Calculated properties

When Zr on Si's site next to a vacancy of O in α-quartz SiO2 (P3221) (charge +1, spin 1/2, about C1 symmetry, nucleus: O with 2 Si at 1.59 to 1.64 Å, 1.59 Å from the atom with the most spin) is calculated with HSE06 (remark: this charge is never the stable one), the spin-up minus spin-down p occupation in the atom's PAW sphere is 0.043 electrons.